compound, case, method, remark, isotropic hyperfine interaction constant A_iso for ⁸⁷Sr [MHz], ⁸⁷Sr anisotropic hyperfine coupling b (A∥ = a + 2b) [MHz]
antiferrodistortive strontium titanium oxide, "complex formed by a Sr vacancy defect and the H interstitial, charge 0, spin 1/2, about C1 symmetry, nucleus: Sr with 12 O at 2.56 to 2.93 Å, 2.93 Å from the atom with the most spin", hybrid DFT (HSE06), this charge is never the stable one; some of the distortion may be the host's own; the isotropic part lacks core polarization, 3.85, -0.19